Calculated properties

triclinic Ag2 Au1 Br6 (P-1, No. 2) by r²SCAN+rVV10 → formation energy per atom -0.24 eV per atom
orthorhombic Mg4 Pd1 Sr1 (Pmma, No. 51) by r2SCAN → formation energy per atom -0.32 eV per atom
monoclinic Ba1 Ca1 Fe1 N2 (C2/m, No. 12) by r2SCAN → formation energy per atom -0.76 eV per atom
cubic Ca4 Ga1 Li1 (F-43m, No. 216) by r2SCAN → formation energy per atom -0.20 eV per atom
trigonal Rh1 Ti1 Zn1 (P-3m1, No. 164) by r2SCAN → formation energy per atom -0.64 eV per atom
orthorhombic Al1 Ir2 Y2 (Immm, No. 71) by LDA → formation energy per atom -0.93 eV per atom
tetragonal Ag1 Cd1 Ga1 Se3 (I-42d, No. 122) by HSE06 → formation energy per atom -0.63 eV per atom
tetragonal Ga2 Ge1 N4 Zn1 (I-42m, No. 121) by r²SCANh → formation energy per atom -0.51 eV per atom
orthorhombic Ca1 Cu2 O3 (Pmmn, No. 59) by r²SCAN+rVV10 → formation energy per atom -1.60 eV per atom
orthorhombic Hf1 N2 Ti2 (Immm, No. 71) by r2SCAN → formation energy per atom -1.67 eV per atom
monoclinic Mo2 Nb1 O8 (C2/m, No. 12) by r²SCAN+rVV10 → formation energy per atom -2.29 eV per atom
triclinic Hf15 O32 W1 (P1, No. 1) by r2SCAN → formation energy per atom -3.65 eV per atom